DFT results

crystal  symmetry  case  method  density of states within about 0.4 eV of the Fermi level [states/eV per atom]
Rh4SiP  R-3m  C substituting for P, 1 in 4  PBEsol  0.532
CaMgIn  P4/nmm  tin substituting for magnesium, 1-in-16 replacement  HSE06  0.376
Ba4RhO6  I4/mmm  strontium substituting for barium (6-fold site), 1-in-12 replacement  r²SCAN  0.348
YbAgSe2  P212121  -  GAM  0.000